First-principles data

| compound | symmetry | case | functional | remark | hole mass (harmonic mean over directions) [m_e] |
|---|---|---|---|---|---|
| chromium trioxide | Ama2, #40 | [100] axis strained uniaxially by +2% | r2SCAN+D3(BJ) | doubtful | 2.147 |
| Ca4CI4 | I4/mmm, #139 | - | r2SCAN meta-GGA | - | 0.475 |